{"compound": "the reaction TaHF4* + H* → TaF4* + H2* on Al-terminated Al3Ta(110)", "method": "harmonic transition-state theory on RPBE//rev-vdW-DF2", "log10 of the forward rate coefficient in s⁻¹ per surface site at 200 °C, for unit coverages of the reactants": 6.1, "log10 of the forward rate coefficient in s⁻¹ per surface site at 300 °C, for unit coverages of the reactants": 7.3, "log10 of the forward rate coefficient in s⁻¹ per surface site at 400 °C, for unit coverages of the reactants": 8.2, "common logarithm of the rate constant of the back reaction in s⁻¹ per site, at 300 °C and unit coverages": 3.2}